Computed values

We ran HSE06 ΔSCF on r2SCAN+rVV10 geometries on a surface O atom (bonded to Mo of the adsorbate; accepting an H bond from O; 0.7 Å above the adsorbate-free surface's top heavy atom) beside the adsorbed product of the step O-H* + MoOCl4 → O-MoOCl3* + HCl on hydroxylated monoclinic HfO2(-111) surface (2.3 terminal OH/nm², 2.3 bridging OH/nm²) (at a coverage of 0.76/nm²) (remark: its lab check passed, but had no case like this; the product may have lower forms) and found that its O 1s binding energy (referenced to the vacuum level of the adsorbate-free surface, calibrated to one measured line) is 536.08 eV and its ΔE_B(O 1s) relative to the substrate line is 0.88 eV.
We ran HSE06 ΔSCF on r2SCAN+rVV10 geometries on a surface O atom (bonded to H and Si, and to Si of the adsorbate; donating an H bond to O; 0.3 Å below the adsorbate-free surface's top heavy atom) beside intact adsorbed SiH2 on OH-terminated α-cristobalite SiO2(101) bearing 4.9 single Si–OH groups per square nanometer (at a coverage of 0.61/nm²) (remark: its lab check passed, but had no case like this; at best metastable, as a reacted form is lower) and found that its O 1s binding energy (referenced to the vacuum level of the adsorbate-free surface, calibrated to one measured line) is 539.77 eV and its ΔE_B(O 1s) relative to the substrate line is 1.82 eV.
We ran r2SCAN ΔSCF on r2SCAN+rVV10 geometries on a surface O atom (bonded to 2 Al, and to O of the adsorbate; 3.3 Å below the adsorbate-free surface's top heavy atom) beside adsorbed atomic O on amorphous Al2O3 with a surface OH density of 7.2 nm⁻² (at a coverage of 0.90/nm²) (remark: one small patch, and a learned potential made the glass; the surface is metastable, as it has a lower form; at best metastable, as a reacted form is lower; a bond of the surface opens; less sure, as electrons probably drifted into a level that the hole pulls down) and found that its O 1s binding energy (referenced to the vacuum level of the adsorbate-free surface, calibrated to one measured line) is 537.96 eV, its ΔE_B(O 1s) relative to the substrate line is 1.93 eV and its final-state (screening) contribution to the O 1s binding energy shift from the substrate line is -0.12 eV.